First-principles data

r2SCAN shifted to the HSE06 gap run on Li5AmO5 [C2/m] finished: n∞ = 1.90, electronic part of the relative permittivity (εel) = 3.62, 589 nm refractive index = 1.95, Δn (long-wavelength limit) = 0.049, birefringence Δn at 589 nm = 0.054, Abbe's number = 24
DFT-r2SCAN run on Nb4C3 [R3m] finished: mean ε2 over 800–2500 nm (interband only, no Drude term) = 46
r2SCAN+rVV10 run on Cs2Mg3SnAs4 [Cm] finished: calculated bandgap energy = 0.08 eV
r2SCAN+U run on FeNbF6 [P-1] finished: shear modulus = 16.8 GPa, tensile modulus = 37.1 GPa, Poisson ratio (ν) = 0.10, crystallographic density Dx = 3.82 g/cm^3, B = 10.7 GPa, AU = 5.8
r2SCAN with spin–orbit coupling run on (C2H5N4)(NO3) [Cc] finished: VB spin splitting = 0.00 meV, spin splitting ΔCB = 0.00 meV
r2SCAN+rVV10 run on Cs2CaInSb2 [Ibam] finished: nearest-neighbour In–Sb distance = 3.10 Å, nearest-neighbour Ca–Sb distance = 3.14 Å, nearest-neighbour Cs–Sb distance = 3.82 Å
DFT-r2SCAN run on K3Ca2BiO6 [C2/m] finished: calculated Eg^dir (with SOC) = 2.55 eV
r2SCAN+rVV10 run on Tl4Y3NpSe8 [R-3m] finished: hole effective mass in the ab plane = 0.92 m₀, effective hole mass along the crystallographic c axis = 7.1 m₀
r2SCAN+rVV10 run on Na3Nd2AcTe6 [C2/m] finished: hole effective mass perpendicular to the ab plane = 0.50 m₀, mh* along a = 1.4 m₀, hole effective mass along the b axis = 1.4 m₀
DFT-r2SCAN run on LaMg2Cu [Cmcm] finished: real permittivity ε′ at 633 nm = -13, Im(ε) at 633 nm = 24
DFT-r2SCAN run on SrAu9Zn3 [C2/m] finished: strontium 4d density of states at the Fermi energy per eV per strontium atom = 0.38, gold 5d density of states at the Fermi energy per eV per gold atom = 0.074, zinc 3d density of states at the Fermi energy per eV per zinc atom = 0.007
DFT-r2SCAN run on Sc3Ni [Pnma] finished: width of the hyperbolic region = 0.00 eV, mean ε2 over 800–2500 nm (interband only, no Drude term) = 29
DFT-r2SCAN run on Sr9CaSi6 [I4/m] finished: average Bader volume per Sr atom = 23.4 Å³, average Bader volume per Ca atom = 16.8 Å³, average Bader volume per Si atom = 47.1 Å³
DFT-r2SCAN run on KAgCO3 [Pcca] finished: VB1–VB2 splitting = 0.00 eV
r2SCAN+rVV10 run on Rb3ScU2S6 [C2/m] finished: Sc local moment = 0.13 Bohr magnetons, U local moment = 2.52 Bohr magnetons
r2SCAN+U shifted to the HSE06 gap run on SrMoF5 [C2/c] finished: n∞ = 1.56, electronic part of the relative permittivity (εel) = 2.44, 589 nm refractive index = 1.58, Δn (long-wavelength limit) = 0.038, birefringence Δn at 589 nm = 0.040, Abbe's number = 56